| crystal | space group | functional | result |
|---|---|---|---|
| Br₆Cs₂HgPd | I4/mmm | HSE06 | calculated band gap 2.5 eV |
| CoPtCu5 | R3m | HSEsol | volume 12 Å³/atom |